Simulation summary

1. Co2Cu2Ni (No. 2), ordered P-1 structure with 61% unlike-atom pairs: hybrid DFT (HSE06) computed Eg 0.0 eV
2. Cd4HgS4Te (No. 8), (001) biaxial strain, ε = +1.6%: DFT (r2SCAN) computed smallest valence-to-conduction band gap at the same k-point 0.605 eV
3. Ti5WIr4 (No. 123): DFT (PBEsol) enthalpy of formation -0.7 eV atom⁻¹
4. LiGaSe2 (I-42d): DFT (PBEsol) effective mass of electrons 0.23 mₑ
5. ZnIn3AsSe4 (No. 1): hybrid DFT (HSE06) enthalpy of formation -0.6 eV atom⁻¹
6. BaAu2Si (No. 194): DFT (PBEsol) single-crystal elastic constant C33 90.61 GPa, single-crystal elastic constant C44 19.71 GPa, Poisson's ratio νH in the Hill approximation 0.346, polycrystalline longitudinal sound velocity 3.175 km/s, transverse elastic wave velocity in the polycrystal 1.542 km/s, elastic-constant Debye temperature TD 179.0 K
7. Pd2AgSb (P4/mmm): MACE-MPA-0 (machine-learned potential) bulk modulus B0 110 GPa
8. Ba2InGaO5 (Cm), -0.5% biaxial strain in the (001) plane: mBJ computed smallest valence-to-conduction band gap at the same k-point 4.028 eV